First-principles data

[PBEsol on HSE06 geometries] silicon (Si), Bi–vacancy pair (E center), charge -1, spin 1, about C3v symmetry, nucleus: Bi with 3 Si at 2.71 Å, part of the defect, 3.27 Å from the atom with the most spin (remark: rough, as it's sensitive to the k-mesh; the isotropic part lacks core polarization): ²⁰⁹Bi isotropic hyperfine parameter a = 7.97 MHz, b for ²⁰⁹Bi (A∥ = a + 2b) = 2.81 MHz